Computed values

TaWSe$_{4}$ (Pmma, #51)
functional: rVV10
N(E) within ~0.4 eV of E$_{F}$: 0.511 states/eV per atom
Voigt–Reuss–Hill shear modulus: 27.34 GPa
Young's modulus E in the Hill approximation: 69.08 GPa
Poisson's ratio ν$_{H}$ in the Hill approximation: 0.263

BaNi$_{3}$Ga$_{2}$ (P-1, #2), Ba-site Rb, 1/4 substitution
functional: GGA-PBEsol
N(E) within ~0.4 eV of E$_{F}$: 0.690 states/eV per atom